Computed values

According to GGA-PBE, In2NaLiO2 (#123) (2 + 2 superlattice) has a mean atomic volume of 15.8 Å3/atom.